Simulation summary

r2SCAN run on Co2ThSi2 [I4/mmm] finished: nearest neighbours (Co–Si) = 2.30 Å, nearest neighbours (Th–Co) = 3.12 Å
r2SCAN run on TiTaNb4 [C2/m] finished: nearest neighbours (Nb–Nb) = 2.80 Å, nearest neighbours (Ta–Nb) = 2.85 Å, nearest neighbours (Ti–Nb) = 2.87 Å
r2SCAN+rVV10 run on Ag6SeCl12 [R-3] finished: nearest neighbours (Se–Cl) = 2.43 Å, nearest neighbours (Ag–Cl) = 2.50 Å
r2SCAN+rVV10 run on C16H10HgN4O2 [P-1] finished: nearest neighbours (C–H) = 1.08 Å, nearest neighbours (C–O) = 1.25 Å, nearest neighbours (C–N) = 1.29 Å, nearest neighbours (Hg–N) = 2.05 Å
r2SCAN run on PtY5S4 [I4/mmm] finished: nearest neighbours (Y–S) = 2.77 Å, nearest neighbours (Y–Pt) = 2.78 Å
r2SCAN+rVV10 run on BeTlRbCl4 [P21/m] finished: nearest neighbours (Be–Cl) = 2.02 Å, nearest neighbours (Rb–Cl) = 3.18 Å, nearest neighbours (Tl–Cl) = 3.19 Å
r2SCAN run on Cr9FeB6 [I4/m] finished: nearest neighbours (B–B) = 1.80 Å, nearest neighbours (Fe–B) = 2.14 Å, nearest neighbours (Cr–B) = 2.16 Å
r2SCAN run on AlLa2Si2 [P4/mbm] finished: nearest neighbours (Si–Si) = 2.40 Å, nearest neighbours (Al–Si) = 2.85 Å, nearest neighbours (La–Si) = 3.09 Å
r2SCAN+rVV10 run on Bi2Ca3O [Cmcm] finished: nearest neighbours (Ca–O) = 2.16 Å, nearest neighbours (Ca–Bi) = 3.31 Å
r2SCAN+U run on Cu2MgF6 [Pnnm] finished: nearest neighbours (Cu–F) = 1.89 Å, nearest neighbours (Mg–F) = 1.97 Å
r2SCAN+U run on FeSeO4 [Pmn21] finished: nearest neighbours (Se–O) = 1.62 Å, nearest neighbours (Fe–O) = 2.07 Å
r2SCAN run on Al5Au3Y2 [Ibam] finished: nearest neighbours (Au–Al) = 2.45 Å, nearest neighbours (Y–Al) = 3.13 Å
r2SCAN run on YbBPO5 [P3221] finished: nearest neighbours (B–O) = 1.43 Å, nearest neighbours (P–O) = 1.50 Å, nearest neighbours (Yb–O) = 2.36 Å
r2SCAN run on Ga5Ba5As [P-6m2] finished: nearest neighbours (Ga–Ga) = 2.66 Å, nearest neighbours (Ba–As) = 3.42 Å, nearest neighbours (Ba–Ga) = 3.42 Å
r2SCAN run on AuBa4LiO6 [Cmcm] finished: nearest neighbours (Li–O) = 1.95 Å, nearest neighbours (Au–O) = 1.99 Å, nearest neighbours (Ba–O) = 2.61 Å
r2SCAN run on K2RbAsO4 [I-42m] finished: nearest neighbours (As–O) = 1.70 Å, nearest neighbours (K–O) = 2.60 Å, nearest neighbours (Rb–O) = 3.09 Å
r2SCAN run on Sn3RuCa2 [P63/mmc] finished: nearest neighbours (Ru–Sn) = 2.81 Å, nearest neighbours (Ca–Sn) = 3.21 Å
r2SCAN run on MgAu6Ge [P4/mmm] finished: nearest neighbours (Au–Au) = 2.89 Å, nearest neighbours (Mg–Au) = 2.89 Å, nearest neighbours (Au–Ge) = 2.91 Å
r2SCAN run on MgCa14Sr [P4/mmm] finished: nearest neighbours (Ca–Mg) = 3.80 Å, nearest neighbours (Ca–Ca) = 3.83 Å, nearest neighbours (Sr–Ca) = 3.93 Å
r2SCAN run on In3MoZr4 [P4/mmm] finished: nearest neighbours (Zr–Mo) = 2.84 Å, nearest neighbours (Zr–In) = 3.09 Å
r2SCAN+rVV10 run on Nb3SI3Br3Cl [P3m1] finished: nearest neighbours (Nb–S) = 2.39 Å, nearest neighbours (Nb–Br) = 2.57 Å, nearest neighbours (Nb–Cl) = 2.80 Å, nearest neighbours (Nb–I) = 2.87 Å
r2SCAN+rVV10 run on Sr6RhPt [Amm2] finished: nearest neighbours (Sr–Rh) = 3.00 Å, nearest neighbours (Sr–Pt) = 3.04 Å
r2SCAN run on AlIr2La2 [Immm] finished: nearest neighbours (Ir–Al) = 2.57 Å, nearest neighbours (La–Ir) = 3.11 Å
r2SCAN run on Mn2Ca3Ba3N8 [P212121] finished: nearest neighbours (Mn–N) = 1.70 Å, nearest neighbours (Ca–N) = 2.35 Å, nearest neighbours (Ba–N) = 2.55 Å
r2SCAN run on Ta3W [R-3m] finished: nearest neighbours (Ta–Ta) = 2.82 Å, nearest neighbours (Ta–W) = 2.82 Å
r2SCAN run on CuZr4Si [P4/mcc] finished: nearest neighbours (Cu–Cu) = 2.62 Å, nearest neighbours (Si–Si) = 2.62 Å, nearest neighbours (Zr–Si) = 2.82 Å
r2SCAN+U run on MgCu6OF11 [P1] finished: nearest neighbours (Cu–O) = 1.81 Å, nearest neighbours (Cu–F) = 1.88 Å, nearest neighbours (Mg–F) = 1.91 Å
r2SCAN run on VLi6O5Cl [F-43m] finished: nearest neighbours (V–O) = 1.70 Å, nearest neighbours (Li–O) = 1.93 Å, nearest neighbours (Li–Cl) = 2.97 Å
r2SCAN run on Ta3TiSe6 [P6322] finished: nearest neighbours (Ti–Se) = 2.59 Å, nearest neighbours (Ta–Se) = 2.60 Å
r2SCAN+rVV10 run on C10H14B2Cl4N2O4Pd [P-1] finished: nearest neighbours (H–O) = 0.97 Å, nearest neighbours (N–H) = 1.03 Å, nearest neighbours (H–C) = 1.08 Å, nearest neighbours (B–O) = 1.36 Å, nearest neighbours (C–C) = 1.38 Å, nearest neighbours (Pd–Cl) = 2.31 Å
r2SCAN+rVV10 run on ScRb3Cl6 [Fm-3m] finished: nearest neighbours (Sc–Cl) = 2.47 Å, nearest neighbours (Rb–Cl) = 3.01 Å
r2SCAN run on Th4SeS3 [Cmmm] finished: nearest neighbours (Th–S) = 2.83 Å, nearest neighbours (Th–Se) = 2.95 Å